Calculated properties

Formula	Symmetry	System	Functional	Remark	Result
alpha-Al2O3	#167	Fe_Al, charge +2, spin 3/2, about C3 symmetry, nucleus: Fe with 6 O at 1.80 to 1.91 Å, part of the defect and with the most spin	DD-PBE0 on HSE06 geometries	-	local spin population from Voronoi analysis 3.034 electrons
ZnNi4Zr	#216	r2SCAN structure	LAK	-	specific Sharvin conductance, (001) plane 0.469 ×10¹⁵ S/m²; specific Sharvin conductance, (110) plane 0.486 ×10¹⁵ S/m²; specific Sharvin conductance, (111) plane 0.491 ×10¹⁵ S/m²
unpassivated silicon (100) in the p(2×2) tilted-dimer structure	-	Ta atom (bonded to 5 Cl, and to Si of the surface) of intact adsorbed TaCl5, coverage 0.85 per nm²	PBEsol ΔSCF on r2SCAN+rVV10 geometries	not checked against measurements; partly dissociated, with a bond stretched by over 18%; at best metastable, as a reacted form is lower; less sure, as electrons probably drifted into a level that the hole pulls down; less sure for a transition metal in a compound	Ta 4f7/2 chemical shift referenced to the tantalum atom bonded to 5 Cl in the free TaCl5 molecule -3.08 eV
gas-phase electron-impact dissociative ionization e + NbOBr2 → NbOBr⁺ + Br + 2e	-	-	CCSD(T)//ωB97X-D3(BJ)	not checked against measurements; some of this molecule's thresholds have a large triples correction	reaction threshold energy from thermochemistry at 0 K 11.99 eV
gaseous BCl2(StBu)	-	-	PBE0-D3(BJ)	-	dipole moment 2.88 D; E(HOMO) -7.66 eV; calculated HOMO-LUMO energy gap 6.52 eV; ZPE 342.8 kJ mol⁻¹; S°(298 K) 415 J/(mol K); harmonic wavenumber of the strongest infrared band 917 1/cm
GaP	-	Au_Ga, net spin 2 μB at charge 0 and 1 μB at charge -1	HSE06 hybrid DFT	the spin is unsure; such energies were too low in their lab check	vertical photoluminescence energy for electron capture at charge 0 1.54 eV; E_abs for electron photoemission to the conduction band from q = -1 (vertical) 1.83 eV; E_em^vert (h⁺ capture, initial q = -1) 0.43 eV; vertical excitation energy from the VBM to the defect level, initial charge state 0 0.72 eV
gas-phase reaction WCl6 + HI → WCl5I + HCl	-	-	PW6B95-D3(BJ)//ωB97X-D3(BJ)	the same calculation in ωB97M-V missed its lab check on activation energies	singlet TS enthalpy relative to isolated reactants (T = 298 K) 117.7 kJ mol⁻¹
ZrHfO4	#7	Pt interstitial migration, an ordered alloy, path: the lowest for long-range travel along one line, charge +2	r2SCAN meta-GGA	a rival form or path lies close; not checked against measurements	activation energy for migration under hydrostatic strain, volume change -1.5% 2.308 eV; activation energy for migration under hydrostatic strain, volume change +1.5% 2.127 eV; migration energy at -2% biaxial strain in the (001) plane 2.260 eV; migration energy at +2% biaxial strain in the (001) plane 2.249 eV; diffusion barrier under uniaxial [100] loading, strain -1% 2.164 eV; diffusion barrier under uniaxial [100] loading, strain +1% 2.260 eV